At the PBEsol+D3(BJ)-ATM level, CsTaF3 [Pm-3m] (remark: doubtful: a missing or small moment may come from starting with too little spin, or none) shows a density of states within about 0.4 eV of the Fermi energy of 0.856 states/eV per atom.
At the GGA-PBEsol level, NbTi5C6 [P-3m1] shows a density of states within about 0.4 eV of the Fermi energy of 0.221 states/eV per atom.
According to GGA-PBEsol, Gd3ZrO [P-4m2] has a density of states within about 0.4 eV of the Fermi energy of 1.063 states/eV per atom, a G_H of 42.02 GPa, an aggregate Young's modulus Y (VRH) of 107.1 GPa, a C11 of 118.9 GPa, a C12 of 58.57 GPa and a C13 of 59.06 GPa.
At the optB88-vdW level, L12 TaCo3 shows a density of states within about 0.4 eV of the Fermi energy of 1.021 states/eV per atom.
At the TM level, CaNbO3 [Imma] shows a density of states within about 0.4 eV of the Fermi energy of 0.342 states/eV per atom.
At the HSEsol+SOC level, AlB2-type BaGa2 shows a density of states within about 0.4 eV of the Fermi energy of 0.447 states/eV per atom.
According to GGA-PBEsol, NbVF6 [I4/mmm] (+0.5% uniaxial strain along [110]) has a density of states within about 0.4 eV of the Fermi energy of 0.519 states/eV per atom, a frequency of the highest optical mode at Γ in the computed cell of 545.9 cm⁻¹, a maximum atom-resolved spin moment of 1.989 Bohr magnetons, a strain energy of 0.299 meV per atom and an axial stress under uniaxial loading (tensile positive) of 1.211 GPa.
At the HSE level, TaNb2N3 [P63/mmc] shows a density of states within about 0.4 eV of the Fermi energy of 0.154 states/eV per atom.